Crystal, Space group, Case, measured, Theory, Remark, Result
Si3GeC6, Cm, +1.2% uniaxial strain along [100], -, DFT-r2SCAN, -, lattice constant a 10.27 Å; lattice constant b 3.013 Å; lattice constant c 7.422 Å; density 3.813 g/cm³; mean distance to the nearest neighbour 1.728 Å; shortest distance from Si to its first shell of neighbours 1.876 Å
Sn5S2Se4Te4, P3m1, -, -, BEEF-vdW, -, density of states within about 0.4 eV of the Fermi level 0.360 states/eV per atom
tetragonal scheelite bismuth vanadate, I4_1/a, -3% strain applied along the [001] axis, -, WC, -, computed smallest direct gap 2.188 eV
H6InLa, R-3m, -, -, DFT-PBEsol, doubtful: the cell is unstable against strain in DFT, elastic constant C11 87.33 GPa; elastic constant C12 65.41 GPa; elastic constant C13 32.48 GPa; elastic constant C33 80.48 GPa; elastic constant C44 11.53 GPa
Co3CuPt3, Cm, -, -, DFT-HSE06, doubtful: it includes the strain energy of another functional's geometry, energy of formation -0.3 eV/atom
HfSTaTe3, P3m1, -, -, DFT (LDA), doubtful: it includes the strain energy of another functional's geometry, energy of formation -0.7 eV/atom
In4Al2NAs5, P3m1, -2% biaxial strain in the (0001) plane, -, PET-OMat-S (machine-learned potential), -, "energy relative to the unstrained cell 7.422 meV/atom; mean in-plane stress, positive in tension -2.406 GPa"
α-sodium ferrite, -, -, "NaFeO2 (β, Pna21): ordered moment = 4.2 μB (for Fe, 290 K)", DFT-r2SCAN, not the ground state, largest spin moment on one atom 4.119 μB
GaIn3S4Te2, Cm, -, -, PET-OMat-S (machine-learned potential), without LO-TO splitting, top optical phonon 361 cm-1
LaO6PtSb, P312, under biaxial strain of -1.6% in the (10-10) plane, -, DFT-r2SCAN, -, "energy relative to the unstrained cell 4.685 meV/atom; mean in-plane stress, positive in tension -3.153 GPa"
HgMn6Te7, I-4m2, -, -, DFT-PBEsol, -, volume 31 Å³/atom
Cl6OsTl, R-3m, -, -, DFT-PBEsol, -, energy of formation -0.6 eV/atom